DFT results

We ran HSE06 on a (010)-oriented Sn4NiLa2 surface in Amm2 (4.5 Å thick film) and found that its workfunction is 3.25 eV.
We ran rVV10 on an atomically thin sheet of PtSnTi2Se8 in C2/m (2-layer-thick film) and found that its workfunction is 5.60 eV.